DFT results

When a (110) film of TiNbRu2 (about 9 Å thick, with Pt for the outermost Ru) is calculated with DFT-PBEsol, the mean NN distance is 2.606 Å, the thickness between the outermost atoms is 6.882 Å and the first-neighbor distance from a substitutional site to the film's host atoms is 2.559 Å. When the (11$\bar{2}$0) face of Nb$_4$C$_2$PS [P$\bar{6}$m2, #187] (5.0 Å slab) is calculated with DFT-PBE, the mean NN distance is 2.238 Å, the slab thickness d between the centres of the outermost atoms is 3.926 Å and the minimum distance between any two atoms is 2.126 Å. We ran DFT-PBEsol on the (010) surface of ScAlN2 [Pmmn] (4.4 Å film) and found that its mean NN distance is 2.062 Å, its slab thickness d between the centres of the outermost atoms is 2.240 Å and its minimum distance between any two atoms is 2.015 Å. When a 2D sheet of SnGe$_3$O$_4$ is calculated with DFT-PBEsol, the mean NN distance is 1.959 Å, the thickness between the outermost atoms is 2.474 Å, the a-axis length is 6.052 Å, the b-axis lattice constant is 8.826 Å, the avg. distance from Sn to its 3 NNs is 2.129 Å and the avg. distance from Ge to its 3 NNs is 1.947 Å. When the (1 1 0) face of B11 TiAg (8.1 Å slab) is calculated with DFT-PBEsol, the mean NN distance is 2.769 Å, the slab thickness d between the centres of the outermost atoms is 6.075 Å and the minimum distance between any two atoms is 2.713 Å. When the (001) surface of rock-salt PbSe [Fm-3m] (18.6 Å film) is calculated with DFT-PBE, the mean NN distance is 2.927 Å, the slab thickness d between the centres of the outermost atoms is 15.46 Å and the minimum distance between any two atoms is 2.887 Å. We ran DFT-PBEsol on trigonal Ge3SSeTe(11-20) [P3m1] (9.9-Å-thick slab) and found that its mean NN distance is 2.520 Å, its slab thickness d between the centres of the outermost atoms is 8.230 Å and its minimum distance between any two atoms is 2.299 Å. When a (111) slab of LuGa$_3$ (t ≈ 10 Å, outermost Ga atoms replaced with Tl) is calculated with DFT-PBE, the mean NN distance is 2.949 Å, the thickness between the outermost atoms is 8.849 Å and the first-neighbor distance from a substitutional site to the film's host atoms is 3.121 Å. We ran DFT-PBEsol on the (1 0 0) face of TaAs [I4$_1$md, #109] (6.9 Å slab) and found that its mean NN distance is 2.552 Å, its slab thickness d between the centres of the outermost atoms is 5.598 Å and its minimum distance between any two atoms is 2.455 Å. When the (11$\bar{2}$0) face of TaC [P6$_3$mc, #186] (5.1 Å slab) is calculated with DFT-PBE, the mean NN distance is 2.034 Å, the slab thickness d between the centres of the outermost atoms is 3.567 Å and the minimum distance between any two atoms is 2.006 Å. When the (0 1 0) face of NiSi [Pmmn, #59] (4.9 Å slab) is calculated with DFT-PBEsol, the mean NN distance is 2.303 Å, the slab thickness d between the centres of the outermost atoms is 3.191 Å and the minimum distance between any two atoms is 2.278 Å. When a (10$\bar{1}$0) slab of CdSe (t ≈ 15 Å, outermost Se atoms replaced with Te) is calculated with DFT-PBEsol, the mean NN distance is 2.638 Å, the thickness between the outermost atoms is 13.61 Å and the first-neighbor distance from a substitutional site to the film's host atoms is 2.687 Å. When the (0 0 1) face of fcc In (12.0 Å slab) is calculated with DFT-PBE, the mean NN distance is 3.375 Å, the slab thickness d between the centres of the outermost atoms is 9.554 Å and the minimum distance between any two atoms is 3.372 Å. When the (10-10) surface of FePd [R-3m] (4.6 Å film) is calculated with DFT-PBEsol, the mean NN distance is 2.458 Å, the slab thickness d between the centres of the outermost atoms is 3.491 Å and the minimum distance between any two atoms is 2.349 Å. When the (1 0 0) face of TiNiSi [P4/nmm, #129] (3.6 Å slab) is calculated with DFT-PBE, the mean NN distance is 2.379 Å, the slab thickness d between the centres of the outermost atoms is 2.083 Å and the minimum distance between any two atoms is 2.296 Å. When the (1 1 0) face of CrCo$_2$Al [Fm$\bar{3}$m, #225] (8.0 Å slab) is calculated with DFT-PBEsol (remark: doubtful), the mean NN distance is 2.357 Å, the slab thickness d between the centres of the outermost atoms is 6.281 Å and the minimum distance between any two atoms is 2.267 Å. When the (1 1 0) face of zinc-blende AlSb (10.9 Å slab) is calculated with DFT-r2SCAN, the mean NN distance is 2.661 Å, the slab thickness d between the centres of the outermost atoms is 9.246 Å and the minimum distance between any two atoms is 2.639 Å. When the (1 1 0) face of rock-salt HfN (9.6 Å slab) is calculated with DFT-PBE, the mean NN distance is 2.203 Å, the slab thickness d between the centres of the outermost atoms is 7.868 Å and the minimum distance between any two atoms is 2.146 Å. When the (110) surface of RuRhCo2 [P4/mmm] (5.6 Å film) is calculated with DFT-PBE, the mean NN distance is 2.534 Å, the slab thickness d between the centres of the outermost atoms is 3.792 Å and the minimum distance between any two atoms is 2.504 Å. We ran DFT-PBE on the (0001) surface of CrSi2 [P6422] (12.7 Å film) (remark: doubtful) and found that its mean NN distance is 2.415 Å, its slab thickness d between the centres of the outermost atoms is 10.70 Å and its minimum distance between any two atoms is 2.340 Å. We ran DFT-PBE on the (1 0 0) face of ZrTa$_5$C$_6$ [C2/m, #12] (4.8 Å slab) and found that its mean NN distance is 2.189 Å, its slab thickness d between the centres of the outermost atoms is 3.255 Å and its minimum distance between any two atoms is 2.126 Å. We ran DFT-PBEsol on a (11$\bar{2}$0) slab of ScInN$_2$ (around 8 Å thick, {110} surface in the parent cubic setting, substitutional P on the outermost N sites) and found that its mean NN distance is 2.255 Å, its thickness between the outermost atoms is 7.840 Å and its first-neighbor distance from a substitutional site to the film's host atoms is 2.395 Å. When a (0001) slab of Si$_3$N$_4$ (t ≈ 7 Å, outermost N atoms replaced with P) is calculated with DFT-PBEsol, the mean NN distance is 1.714 Å, the thickness between the outermost atoms is 8.090 Å and the first-neighbor distance from a substitutional site to the film's host atoms is 2.253 Å. When the (0 0 1) face of tetragonal β-Bi$_2$O$_3$ (8.3 Å slab) is calculated with DFT-PBEsol, the mean NN distance is 2.137 Å, the slab thickness d between the centres of the outermost atoms is 7.814 Å and the minimum distance between any two atoms is 2.075 Å. We ran DFT-PBE on a (110) film of WGeSi (about 9 Å thick, with Sn for the outermost Ge) and found that its mean NN distance is 2.614 Å, its thickness between the outermost atoms is 8.795 Å and its first-neighbor distance from a substitutional site to the film's host atoms is 2.820 Å. When the (1 1 0) face of B2 MnRh (6.3 Å slab) is calculated with DFT-PBEsol, the mean NN distance is 2.542 Å, the slab thickness d between the centres of the outermost atoms is 4.372 Å and the minimum distance between any two atoms is 2.484 Å. When the (10$\bar{1}$0) face of Mg$_2$Y Laves phase (5.2 Å slab) is calculated with DFT-PBEsol, the mean NN distance is 3.063 Å, the slab thickness d between the centres of the outermost atoms is 3.794 Å and the minimum distance between any two atoms is 2.883 Å. When a nanosheet of monoclinic ordered Mg0.5Cd0.5Cl2 [C2/m] (2-layer slab) is calculated with PBE+D3(BJ), the mean NN distance is 2.540 Å, the thickness between the outermost atoms is 8.785 Å and the average spacing between neighboring layers is 5.899 Å. When the (0 1 0) face of Sc$_2$Pt$_3$Si$_2$ [Pbam, #55] (4.3 Å slab) is calculated with DFT-PBEsol, the mean NN distance is 2.519 Å, the slab thickness d between the centres of the outermost atoms is 2.894 Å and the minimum distance between any two atoms is 2.407 Å. When the (10-10) surface of MgS [P63mc] (10.3 Å film) is calculated with DFT (LDA), the mean NN distance is 2.362 Å, the slab thickness d between the centres of the outermost atoms is 9.675 Å and the minimum distance between any two atoms is 2.279 Å. We ran DFT (LDA) on the (1 0 0) face of Cu$_2$NI [I$\bar{4}$m2, #119] (3.5 Å slab) and found that its mean NN distance is 1.924 Å, its slab thickness d between the centres of the outermost atoms is 2.936 Å and its minimum distance between any two atoms is 1.756 Å. When the (0 1 0) face of IrPtO$_4$ [Cmmm, #65] (12.9 Å slab) is calculated with DFT-PBE, the mean NN distance is 1.984 Å, the slab thickness d between the centres of the outermost atoms is 12.20 Å and the minimum distance between any two atoms is 1.937 Å.